According to ωB97M-V/SMD//B3LYP-D4, the aqueous oxidation of the Si-Si bond of Si(OH)3-SiH2SiH3 (a cluster model of silicon) by peracetic acid (3 further explicit waters, etchant at 1 mol/L, multistep oxidation) (remark: this method missed its lab check) has a G_rel of the reactant complex (RC) at 25 °C, with the infinitely separated reactants set to zero of 14.9 kJ/mol, a free energy of TS1 (Si–O formation with H transfer) relative to the isolated reactants at 25 °C of 64.3 kJ/mol, a ΔG(INT) vs. separated reactants (adduct, 25 °C) of 60.5 kJ/mol, a G(TS2) − G(separated reactants) at 25 °C (TS2: Si–O formation, Si–Si and O–O cleavage) of 74.4 kJ/mol and a free energy of the product complex with respect to the isolated reactants at 25 °C of -526.6 kJ/mol.

At the PBE0-D3(BJ)/SMD//B3LYP-D4 level, the aqueous cleavage of the In-P bond of In(OH)2(H2O)-PH2 (a cluster model of InP) by OH⁻ (1 further explicit water, etchant at 1 mol/L, hydrolysis) (remark: this method missed its lab check; includes the metal's uptake of water; the metal may hold too few waters; with so few waters the separated reactants lie too high, so the etchant seems too reactive) shows a G_rel of the reactant complex (RC) at 25 °C, with the infinitely separated reactants set to zero of -54.2 kJ/mol, a ΔG_TS1 vs. separate reactants (In-P breaking, 25 °C) of 58.8 kJ/mol, a ΔG(INT) vs. separated reactants, bond cleaved and no new non-water ligand on the metal, 25 °C of 47.4 kJ/mol, a ΔG(separated reactants → TS2) at 25 °C (H transfer) of 47.8 kJ/mol and a free energy of the product complex with respect to the isolated reactants at 25 °C of -15.2 kJ/mol.

At the ωB97M-V/SMD//B3LYP-D4 level, the aqueous oxidation of the Si-H bond of Si-H at a corner of a ten-atom cage cut from silicon and capped with H, as on a (111) face (a cluster model of silicon) by H2SO5 (concerted oxidation pathway, 3 extra explicit waters, 1 mol L⁻¹ pre-associated etchant) (remark: this method missed its lab check) shows a G_rel of the reactant complex (RC) at 25 °C, with the infinitely separated reactants set to zero of 25.9 kJ/mol and a free energy of the product complex with respect to the isolated reactants at 25 °C of -396.0 kJ/mol.

At the PBE0-D3(BJ)/SMD//B3LYP-D4 level, Cl⁻-mediated splitting of WO2(OH)-OWO2OH (WO3 model cluster) at its W–O bond under aqueous conditions (3 additional explicit H₂O, etchant at 1 mol L⁻¹, path starting with binding of the new group at the metal center) (remark: this method missed its lab check; includes the metal's uptake of water; the metal may hold too few waters; forms with a further bridge, which can be much lower, were left out) shows a G_rel of the reactant complex (RC) at 25 °C, with the infinitely separated reactants set to zero of -42.5 kJ/mol, an activation free energy from the separated reactants to the first transition state (W–Cl bond formation) at 25 °C of -32.1 kJ/mol, a free energy at 25 °C of the intermediate with the bond unbroken and a new non-aqua ligand on the metal centre, relative to the isolated reactants of -35.8 kJ/mol and a free energy of the product complex with respect to the isolated reactants at 25 °C of -8.7 kJ/mol.

At the ωB97M-V/C-PCM//B3LYP-D4 level, Si-Si bond cleavage at SiH(OH)-SiH2 in the ring SiH(OH)(SiH2)5 by HF2⁻ in aqueous solution (a-Si cluster model) (associative pathway, 3 additional explicit waters, etchant concentration 1 mol/L) (remark: this method missed its lab check) shows a G_rel of the reactant complex (RC) at 25 °C, with the infinitely separated reactants set to zero of 25.4 kJ/mol, a relative Gibbs free energy of TS1 (Si-F bond forming and 2 H transfers, 25 °C, separated reactants set to zero) of 49.3 kJ/mol, a Gibbs free energy of the first intermediate (adduct) relative to the separated reactants at 25 °C of 36.7 kJ/mol, a ΔG‡ of TS2 (Si–Si scission, 25 °C) measured from the separated reactants of 51.4 kJ/mol, a ΔG(IM2) relative to isolated reactants (bond cleaved, new group on central atom, T = 25 °C) of 46.5 kJ/mol and a ΔG‡ of TS3 (step with 3 H transfers) with respect to the separated reactants at 25 °C of 51.4 kJ/mol.

According to PBE0-D3(BJ)/SMD//B3LYP-D4, the aqueous cleavage of the Si-B bond of SiF3-BH3⁻ (a cluster model of boron-doped silicon) by HF2⁻ (3 further explicit waters, etchant at 1 mol/L, associative path) (remark: this method missed its lab check; continuum solvation is poor at so high a charge) has a G_rel of the reactant complex (RC) at 25 °C, with the infinitely separated reactants set to zero of 35.9 kJ/mol, a free energy of TS1 (Si–F formation with H transfer) relative to the isolated reactants at 25 °C of 76.0 kJ/mol, a Gibbs free energy of the first intermediate (adduct) relative to the separated reactants at 25 °C of 70.9 kJ/mol, a ΔG(separated reactants → TS2) at 25 °C (H transfer) of 108.9 kJ/mol, a ΔG of the second intermediate vs. separated reactants (adduct, 25 °C) of 20.8 kJ/mol and a G_rel of the 3rd TS (Si-B bond-breaking step, T = 25 °C, zero at isolated reactants) of 53.6 kJ/mol.

At the ωB97M-V/SMD//B3LYP-D4 level, the aqueous cleavage of the Si-H bond of SiF3-H by HF with H3O⁺ (3 further explicit waters, etchant at 1 mol/L, its parts already together, associative path) (remark: this method missed its lab check) shows a G_rel of the reactant complex (RC) at 25 °C, with the infinitely separated reactants set to zero of 28.2 kJ/mol, a Gibbs energy of the first transition state relative to the separated reactants (Si-F forms, Si-O forms and H transfer, 25 °C) of 60.5 kJ/mol, a ΔG(INT) vs. separated reactants (adduct, 25 °C) of 47.8 kJ/mol, a ΔG_TS2 (Si-H breaking + H transfer, T = 25 °C, relative to the free reactants) of 71.9 kJ/mol and a free energy of the product complex with respect to the isolated reactants at 25 °C of -59.8 kJ/mol.

At the r2SCAN-D4/SMD//B3LYP-D4 level, Si–N bond scission by N(CH3)4⁺/OH⁻ in water for the Si(NH2)2F-N(SiH3)2 cluster model of silicon nitride (with 3 extra water molecules treated explicitly, 1 mol L⁻¹ preassembled etchant, via an associative pathway) (remark: this method missed its lab check) shows a G_rel of the reactant complex (RC) at 25 °C, with the infinitely separated reactants set to zero of 30.2 kJ/mol, a free energy of TS1 (Si–O formation with H transfer) relative to the isolated reactants at 25 °C of 41.3 kJ/mol, a ΔG(INT) vs. separated reactants (adduct, 25 °C) of -14.2 kJ/mol, a G_rel of transition state 2 (H transfer and Si–N bond rupture, 25 °C, zero at the isolated reactants) of 35.0 kJ/mol and a free energy of the product complex with respect to the isolated reactants at 25 °C of -38.3 kJ/mol.

At the PBE0-D3(BJ)/SMD//B3LYP-D4 level, aqueous-phase Si–O bond cleavage by H2O, aided by NH3, in the SiO_xN_y model cluster Si(NH2)2(OH)-OSiH3 (associative pathway, 3 additional explicit waters, etchant concentration 1 mol/L) (remark: this method missed its lab check) shows a G_rel of the reactant complex (RC) at 25 °C, with the infinitely separated reactants set to zero of 14.8 kJ/mol, a free energy of TS1 (Si–O formation with H transfer) relative to the isolated reactants at 25 °C of 50.1 kJ/mol, a Gibbs free energy of the first intermediate (adduct) relative to the separated reactants at 25 °C of 8.8 kJ/mol, a ΔG(separated reactants → TS2) at 25 °C (H transfer) of 20.3 kJ/mol, a ΔG of the second intermediate vs. separated reactants (adduct, 25 °C) of -16.4 kJ/mol and a ΔG‡ of TS3 (step with 2 H transfers) with respect to the separated reactants at 25 °C of 22.8 kJ/mol.

According to ωB97M-V/SMD//B3LYP-D4, the aqueous cleavage of the Si-Si bond of SiH2(SiH3)-SiH3 (a cluster model of silicon) by water (6 further explicit waters, in pure water, direct path with no adduct) (remark: this method missed its lab check) has a G_rel of the reactant complex (RC) at 25 °C, with the infinitely separated reactants set to zero of 22.5 kJ/mol, a Gibbs free energy of TS1 relative to the separated reactants (Si-O formation, Si-Si cleavage, 2 H transfers) at 25 °C of 119.4 kJ/mol, a ΔG of the intermediate vs. separated reactants (bond broken, new group bound to the center, 25 °C) of 115.0 kJ/mol and a free energy of the product complex with respect to the isolated reactants at 25 °C of -40.6 kJ/mol.

At the PBE0-D3(BJ)/SMD//B3LYP-D4 level, the aqueous cleavage of the Si-O bond of Si(GeH3)3-OH (a cluster model of SiGe) by water (helped by H3PO4) (3 further explicit waters, etchant at 1 mol/L, associative path) (remark: this method missed its lab check) shows a G_rel of the reactant complex (RC) at 25 °C, with the infinitely separated reactants set to zero of 7.4 kJ/mol, a relative Gibbs free energy of TS1 (Si-O bond forming and 2 H transfers, 25 °C, separated reactants set to zero) of 79.9 kJ/mol, a ΔG(INT) vs. separated reactants (adduct, 25 °C) of 76.7 kJ/mol, a ΔG(TS2, Si–O cleavage + 2 H transfers) vs. separated reactants at 25 °C of 78.9 kJ/mol and a free energy of the product complex with respect to the isolated reactants at 25 °C of 11.0 kJ/mol.

At the r2SCAN-D4/SMD//B3LYP-D4 level, the reaction of H3O⁺(aq) with the ZrO2 model cluster Zr(OH)F2-OZr(OH)3 that hydrolyzes the Zr–O bond (hydrolysis reaction, 3 additional explicit waters, etchant concentration 1 mol/L) (remark: this method missed its lab check; includes the metal's uptake of water; the metal may hold too few waters; forms with a further bridge, which can be much lower, were left out) shows a G_rel of the reactant complex (RC) at 25 °C, with the infinitely separated reactants set to zero of -110.8 kJ/mol, a ΔG(separated reactants → TS) at 25 °C for Zr–O rupture of -56.4 kJ/mol and a free energy of the product complex with respect to the isolated reactants at 25 °C of -79.7 kJ/mol.

According to ωB97M-V/C-PCM//B3LYP-D4, the aqueous cleavage of the Ge-Ge bond of Ge(GeH3)(OH)2-GeH3 (a cluster model of germanium) by water (no further explicit waters, etchant at 1 mol/L, direct path with no adduct) (remark: this method missed its lab check) has a G_rel of the reactant complex (RC) at 25 °C, with the infinitely separated reactants set to zero of 12.6 kJ/mol, a Gibbs energy of the transition state relative to the separated reactants (Ge-O forming, Ge-Ge breaking and H transfer, 25 °C) of 166.4 kJ/mol and a free energy of the product complex with respect to the isolated reactants at 25 °C of 9.5 kJ/mol.

According to ωB97M-V/SMD//B3LYP-D4, aqueous Si-O scission with HF2⁻ as the etching species (Si(OSiH3)(OH)2-OSiH3 cluster for SiO2) (associative pathway, 4 additional explicit waters, etchant concentration 1 mol/L) (remark: this method missed its lab check) has a G_rel of the reactant complex (RC) at 25 °C, with the infinitely separated reactants set to zero of 16.6 kJ/mol, a free energy of TS1 (Si–F formation with H transfer) relative to the isolated reactants at 25 °C of 42.5 kJ/mol, a Gibbs free energy of the first intermediate (adduct) relative to the separated reactants at 25 °C of 30.6 kJ/mol, a ΔG(separated reactants → TS2) at 25 °C (H transfer) of 34.6 kJ/mol, a ΔG of the second intermediate vs. separated reactants (adduct, 25 °C) of 33.4 kJ/mol and a G_rel of the 3rd TS (Si-O bond-breaking step, T = 25 °C, zero at isolated reactants) of 34.7 kJ/mol.

According to r2SCAN-D4/SMD//B3LYP-D4, rupture of the silicon–oxygen bond of the low-k organosilicate model compound Si(CH3)2(OH)-OSiH3 by the H2PO4⁻ anion in an aqueous medium (associative pathway, 3 additional explicit waters, etchant concentration 1 mol/L) (remark: this method missed its lab check) has a G_rel of the reactant complex (RC) at 25 °C, with the infinitely separated reactants set to zero of 7.0 kJ/mol, a Gibbs free energy of the first intermediate (adduct) relative to the separated reactants at 25 °C of 87.0 kJ/mol, a ΔG(separated reactants → TS2) at 25 °C (H transfer) of 87.8 kJ/mol, a ΔG of the second intermediate vs. separated reactants (adduct, 25 °C) of 70.2 kJ/mol, a G_rel of the 3rd TS (Si-O bond-breaking step, T = 25 °C, zero at isolated reactants) of 90.6 kJ/mol and a free energy of the product complex with respect to the isolated reactants at 25 °C of 16.9 kJ/mol.

At the LC-ωPBE-D3(BJ)/SMD//B3LYP-D4 level, Ti-O bond breaking by HF(aq) in TiO2 modeled as a Ti(OH)3-OTi(OH)3 cluster (2 additional explicit H₂O, etchant at 1 mol L⁻¹, path starting with binding of the new group at the metal center) (remark: this method missed its lab check; includes the metal's uptake of water; the metal may hold too few waters; forms with a further bridge, which can be much lower, were left out) shows a G_rel of the reactant complex (RC) at 25 °C, with the infinitely separated reactants set to zero of 5.8 kJ/mol, an activation free energy from the separated reactants to the first transition state (Ti–F bond formation) at 25 °C of 24.4 kJ/mol, a free energy at 25 °C of the intermediate with the bond unbroken and a new non-aqua ligand on the metal centre, relative to the isolated reactants of -28.6 kJ/mol, a Gibbs free energy of TS2 (Ti–O bond cleavage) relative to the separated reactants at 25 °C of 17.5 kJ/mol and a free energy of the product complex with respect to the isolated reactants at 25 °C of 0.5 kJ/mol.

At the ωB97M-V/SMD//B3LYP-D4 level, the aqueous cleavage of the Si-N bond of Si(NH2)F2-N(SiH3)2 (a cluster model of silicon nitride) by HF with H3PO4 (3 further explicit waters, etchant at 1 mol/L, its parts already together, associative path) (remark: this method missed its lab check) shows a G_rel of the reactant complex (RC) at 25 °C, with the infinitely separated reactants set to zero of 27.4 kJ/mol, a Gibbs free energy of the first intermediate (adduct) relative to the separated reactants at 25 °C of -31.6 kJ/mol, a relative free energy of TS2 at 25 °C (Si-O bond formation, separated reactants taken as zero) of -5.1 kJ/mol, a relative Gibbs energy of intermediate 3 (adduct, 25 °C, separated reactants = 0) of -69.9 kJ/mol, a ΔG(TS4) vs. separated reactants (Si–N cleavage, 25 °C) of -43.9 kJ/mol and a free energy of the product complex with respect to the isolated reactants at 25 °C of -68.1 kJ/mol.

At the r2SCAN-D4/SMD//B3LYP-D4 level, the aqueous-phase scission of the Si-O linkage by H3PO4 in the Si(CH3)(OH)2-OSiH3 cluster representing a low-κ SiCOH dielectric (associative pathway, 6 additional explicit waters, etchant concentration 1 mol/L) (remark: this method missed its lab check) shows a G_rel of the reactant complex (RC) at 25 °C, with the infinitely separated reactants set to zero of 6.3 kJ/mol, a relative Gibbs free energy of TS1 (Si-O bond forming and 2 H transfers, 25 °C, separated reactants set to zero) of 63.4 kJ/mol, a Gibbs free energy of TS2 (Si–O bond cleavage) relative to the separated reactants at 25 °C of 68.4 kJ/mol and a free energy of the product complex with respect to the isolated reactants at 25 °C of 24.1 kJ/mol.

According to DLPNO-CCSD(T)/CBS//B3LYP-D4 plus ωB97M-V/SMD solvation, aqueous Si-Ge scission with NH2O⁻ as the etching species (SiH3-GeH3 cluster for SiGe) (associative pathway, 3 additional explicit waters, etchant concentration 1 mol/L) (remark: this method missed its lab check) has a G_rel of the reactant complex (RC) at 25 °C, with the infinitely separated reactants set to zero of 30.0 kJ/mol, an activation free energy from the separated reactants to the first transition state (Si–O bond formation) at 25 °C of 35.0 kJ/mol, a Gibbs free energy of the first intermediate (adduct) relative to the separated reactants at 25 °C of 1.6 kJ/mol, a ΔG(IM2) relative to isolated reactants (bond cleaved, new group on central atom, T = 25 °C) of 6.7 kJ/mol, a Gibbs free energy change at 25 °C from the isolated reactants to the third transition state (transfer of hydrogen) of 48.6 kJ/mol and a free energy of the product complex with respect to the isolated reactants at 25 °C of -60.5 kJ/mol.

At the r2SCAN-D4/SMD//B3LYP-D4 level, the aqueous cleavage of the Si-O bond of Si(NH2)3-OSiH3 (a cluster model of silicon oxynitride) by HF with HCl (3 further explicit waters, etchant at 1 mol/L, its parts already together, associative path) (remark: this method missed its lab check) shows a G_rel of the reactant complex (RC) at 25 °C, with the infinitely separated reactants set to zero of -41.3 kJ/mol, an activation free energy from the separated reactants to the first transition state (Si–F bond formation) at 25 °C of -12.2 kJ/mol, a Gibbs free energy of the first intermediate (adduct) relative to the separated reactants at 25 °C of -102.7 kJ/mol, a relative free energy of TS2 at 25 °C (Si-O bond formation, separated reactants taken as zero) of -72.0 kJ/mol, a ΔG of the second intermediate vs. separated reactants (adduct, 25 °C) of -88.6 kJ/mol and a relative Gibbs energy of intermediate 3 (adduct, 25 °C, separated reactants = 0) of -87.9 kJ/mol.

According to ωB97M-V/SMD//B3LYP-D4, OH⁻ cleavage of Si-C in SiF3-CH2NH2(aq), a cluster model of a low-κ film as made or after plasma (associative pathway, 3 additional explicit waters, etchant concentration 1 mol/L) (remark: this method missed its lab check) has a G_rel of the reactant complex (RC) at 25 °C, with the infinitely separated reactants set to zero of 30.3 kJ/mol, a free energy of TS1 (Si–O formation with H transfer) relative to the isolated reactants at 25 °C of 41.6 kJ/mol, a Gibbs free energy of the first intermediate (adduct) relative to the separated reactants at 25 °C of -65.8 kJ/mol, a Gibbs free energy of TS2 (Si–O bond formation with H transfer) relative to the separated reactants at 25 °C of -19.6 kJ/mol, a ΔG of the second intermediate vs. separated reactants (adduct, 25 °C) of -57.2 kJ/mol and a free-energy level of the third transition state relative to the separated reactants, Si-C bond scission with H transfer, 25 °C of 42.9 kJ/mol.

At the r2SCAN-D4/SMD//B3LYP-D4 level, the aqueous cleavage of the Si-N bond of SiCl(OH)2-NHSiH3 (a cluster model of nitride with leftover Cl) by HO2⁻ (keeping its O-O bond) (associative pathway, 3 additional explicit waters, etchant concentration 1 mol/L) (remark: this method missed its lab check) shows a G_rel of the reactant complex (RC) at 25 °C, with the infinitely separated reactants set to zero of -30.3 kJ/mol, an activation free energy from the separated reactants to the first transition state (Si–O bond formation) at 25 °C of 12.0 kJ/mol, a Gibbs free energy of the first intermediate (adduct) relative to the separated reactants at 25 °C of -30.2 kJ/mol, a ΔG(separated reactants → TS2) at 25 °C (H transfer) of 16.2 kJ/mol, a ΔG of the second intermediate vs. separated reactants (adduct, 25 °C) of -6.4 kJ/mol and a Gibbs free energy change at 25 °C from the isolated reactants to the third transition state (transfer of hydrogen) of 10.3 kJ/mol.

At the ωB97M-V/SMD//B3LYP-D4 level, hydrolytic cleavage of the aluminum–nitrogen bond of the AlN model compound Al(NH2)2(NH3)-NHAl(NH2)2(NH3) by H2O in an aqueous medium (extra explicit H2O: 3, medium: pure water, reaction: hydrolysis) (remark: this method missed its lab check; includes the metal's uptake of water; the metal may hold too few waters; forms with a further bridge, which can be much lower, were left out) shows a G_rel of the reactant complex (RC) at 25 °C, with the infinitely separated reactants set to zero of -205.2 kJ/mol, a ΔG(separated reactants → TS) at 25 °C for Al–N rupture of -172.1 kJ/mol and a free energy of the product complex with respect to the isolated reactants at 25 °C of -220.4 kJ/mol.

At the PBE0-D3(BJ)/SMD//B3LYP-D4 level, the aqueous cleavage of the Si-N bond of SiH(OH)2-NHSiH3 (a cluster model of silicon nitride) by H2F3⁻ (3 further explicit waters, etchant at 1 mol/L, associative path) (remark: this method missed its lab check) shows a G_rel of the reactant complex (RC) at 25 °C, with the infinitely separated reactants set to zero of 13.7 kJ/mol, a free energy of TS1 (Si–F formation with H transfer) relative to the isolated reactants at 25 °C of 47.7 kJ/mol, a ΔG(INT) vs. separated reactants (adduct, 25 °C) of -4.4 kJ/mol and a free energy of the product complex with respect to the isolated reactants at 25 °C of -39.2 kJ/mol.